When gaseous SnH2Et (name: ethyldihydridotin) is calculated with binary-encounter-Bethe (BEB) theory on Hartree-Fock orbitals with an ωB97M-V threshold (remark: not checked against measurements), the ionization rate constant Kiz for Maxwellian electrons at Te = 2 eV is 5.9e-16 m³/s, the ionization rate constant Kiz for Maxwellian electrons at Te = 3 eV is 3.6e-15 m³/s, the ionization rate constant Kiz for Maxwellian electrons at Te = 5 eV is 1.9e-14 m³/s and the ionization rate constant Kiz for Maxwellian electrons at Te = 10 eV is 8.6e-14 m³/s.

We ran binary-encounter-Bethe (BEB) theory on Hartree-Fock orbitals with an ωB97M-V threshold on gaseous In(NHMe) (name: (methylamido)indium) (remark: not checked against measurements) and found that its ionization rate constant Kiz for Maxwellian electrons at Te = 2 eV is 8.1e-16 m³/s, its ionization rate constant Kiz for Maxwellian electrons at Te = 3 eV is 4.4e-15 m³/s, its ionization rate constant Kiz for Maxwellian electrons at Te = 5 eV is 2.1e-14 m³/s and its ionization rate constant Kiz for Maxwellian electrons at Te = 10 eV is 8.3e-14 m³/s.

When gaseous AlCl(OH2) (name: aquachloroaluminium) is calculated with binary-encounter-Bethe (BEB) theory on Hartree-Fock orbitals with an ωB97M-V threshold (remark: not checked against measurements), the ionization rate constant Kiz for Maxwellian electrons at Te = 2 eV is 6.3e-16 m³/s, the ionization rate constant Kiz for Maxwellian electrons at Te = 3 eV is 3.8e-15 m³/s, the ionization rate constant Kiz for Maxwellian electrons at Te = 5 eV is 1.9e-14 m³/s and the ionization rate constant Kiz for Maxwellian electrons at Te = 10 eV is 7.9e-14 m³/s.

We ran binary-encounter-Bethe (BEB) theory on Hartree-Fock orbitals with an ωB97M-V threshold on gaseous SiCpF2 (name: (cyclopentadienyl)difluorosilicon) (remark: not checked against measurements) and found that its ionization rate constant Kiz for Maxwellian electrons at Te = 2 eV is 4.5e-16 m³/s, its ionization rate constant Kiz for Maxwellian electrons at Te = 3 eV is 3e-15 m³/s, its ionization rate constant Kiz for Maxwellian electrons at Te = 5 eV is 1.8e-14 m³/s and its ionization rate constant Kiz for Maxwellian electrons at Te = 10 eV is 9.3e-14 m³/s.